At the r2SCAN level, Ba2 Fe1 Nb1 O6 in P4/mmm, no. 123 (P4/mmm chemical order, 67% hetero-pairs) shows an electronic density of states near the Fermi level (within about 0.4 eV) of 0.067 states/eV per atom, a near-EF spin polarization of -16.86 % and a maximum local spin moment of 4.120 μ_B.
According to PBE+D3(BJ), ordered HfS0.5SeTe0.5 in P3m1, no. 156 (P3m1 chemical order, 30% hetero-pairs) has an electronic density of states near the Fermi level (within about 0.4 eV) of 0.180 states/eV per atom and an energy measured from that of the P3m1 ordering with an unlike-pair fraction of 20% of -2.671 meV atom⁻¹.
At the LAK level, Co1 Ni1 Si8 W2 in P2/m, no. 10 shows an electronic density of states near the Fermi level (within about 0.4 eV) of 0.254 states/eV per atom.
According to PBEsol, ordered W0.25Mo0.75O2 in Cmmm, no. 65 (at the lattice parameters of WRu3O8) has an electronic density of states near the Fermi level (within about 0.4 eV) of 0.453 states/eV per atom.
According to SCAN, ordered Si1.5Ge0.5C in Cmc2_1, no. 36 (at a pressure of 16 GPa) (remark: doubtful) has an electronic density of states near the Fermi level (within about 0.4 eV) of 0.198 states/eV per atom.
At the PBEsol level, Hf3 Nb1 O8 in Amm2, no. 38 (uniaxial strain ε = -1% along [010]) (remark: doubtful: the average over energy may be far from the value at the Fermi level itself, and can even change the other way) shows an electronic density of states near the Fermi level (within about 0.4 eV) of 0.308 states/eV per atom.
At the r2SCAN level, N3 Ta1 Ti1 W1 in P-6, no. 174 shows an electronic density of states near the Fermi level (within about 0.4 eV) of 0.137 states/eV per atom.
At the PBE level, Co1 Fe1 Sn2 in P6/mmm, no. 191 ((0001)-plane biaxial strain: +3.6%) shows an electronic density of states near the Fermi level (within about 0.4 eV) of 0.863 states/eV per atom, a near-EF spin polarization of -11.71 %, a maximum local spin moment of 2.150 μ_B and a ⟨σ∥⟩ (tension positive) of 7.705 GPa.
At the LDA level, ordered Ge1.25Si0.75C in Pm, no. 6 shows an electronic density of states near the Fermi level (within about 0.4 eV) of 0.065 states/eV per atom.
At the PBEsol level, ordered In1.5Ga0.5NAs in P-4m2, no. 115 (biaxially strained by +2% in the (100) plane, cell otherwise fixed) shows an electronic density of states near the Fermi level (within about 0.4 eV) of 0.192 states/eV per atom, an E_strained − E_unstrained of 8.423 meV atom⁻¹ and a ⟨σ∥⟩ (tension positive) of 3.336 GPa.
According to PBEsol, Al10 Nb1 W1 in R-3, no. 148 (+2% [0001] uniaxial strain, lateral dimensions fixed) has an electronic density of states near the Fermi level (within about 0.4 eV) of 0.237 states/eV per atom, an E_strained − E_unstrained of 5.181 meV atom⁻¹ and a uniaxial stress (+ tensile, − compressive) of 5.238 GPa.
At the PBE level, klockmannite CuSe in P63/mmc shows an electronic density of states near the Fermi level (within about 0.4 eV) of 0.331 states/eV per atom.